{"compound": "Fe4AlSi3", "space_group": "P4/mmm", "system": "neutral Al vacancy, 32-atom cell", "method": "r2SCAN", "density of states within about 0.4 eV of the Fermi energy [states/eV per atom]": 0.663}